Simulation summary

Task: estimate the r2SCAN+rVV10 result for a surface Ge atom (bonded to H and 2 Ge, and to O of the adsorbate; 1.6 Å below the adsorbate-free surface's top heavy atom) beside reacted O3 (split into O (on Ge) and O2 (on Ge)) on Ge(100)-(2×1), with one OH and one H on each dimer, and every OH on the same side of the row (coverage 0.78 per nm²) (remark: other products may be lower).
Answer: internuclear distance of the germanium-hydrogen bond 1.54 Å, shortest Ge-Ge bond distance 2.43 Å, Ge-Ge bond length (max) 2.45 Å and germanium–oxygen bond distance to the adsorbate 1.82 Å